Sc6Ru5Ge (Immm), (001) surface, 13.5 Å film by r2SCAN -> average nearest-neighbor distance ⟨d$_{NN}$⟩ 2.732 Å, extent of the slab's atomic coordinates along the surface normal 11.45 Å, shortest interatomic distance d$_{min}$ 2.667 Å
NiCu4Al2 (R3m), (11-20) surface, 4.0 Å film by r2SCAN -> average nearest-neighbor distance ⟨d$_{NN}$⟩ 2.425 Å, extent of the slab's atomic coordinates along the surface normal 2.989 Å, shortest interatomic distance d$_{min}$ 2.337 Å
tetragonal Ca$_{4}$YSe$_{5}$(110) surface (I4/mmm), slab thickness = 11.6 Å by r2SCAN -> average nearest-neighbor distance ⟨d$_{NN}$⟩ 2.882 Å, extent of the slab's atomic coordinates along the surface normal 9.025 Å, shortest interatomic distance d$_{min}$ 2.724 Å
trigonal PbCd$_{2}$STe$_{2}$(11$\bar{2}$0) surface (P3m1), slab thickness = 7.0 Å by HSE06 -> average nearest-neighbor distance ⟨d$_{NN}$⟩ 2.693 Å, extent of the slab's atomic coordinates along the surface normal 4.896 Å, shortest interatomic distance d$_{min}$ 2.504 Å